We ran PBEsol+SOC on NaNiO2 [P2_1/c, monoclinic] and found that its total magnetic moment per atom is 0.25 Bohr magnetons per atom.

We ran PBEsol+SOC on Fe3MgSn2 [P6/mmm] and found that its total magnetic moment per atom is 0.88 Bohr magnetons per atom.

When FeRhNi4 [Amm2, orthorhombic] is calculated with HSE06 (remark: doubtful: the cell isn't fully relaxed), the total magnetic moment per atom is 1.23 Bohr magnetons per atom.

When MnIrCoGe [F-43m, cubic] (under 9 GPa pressure) is calculated with PBEsol, the total magnetic moment per atom is 1.25 Bohr magnetons per atom.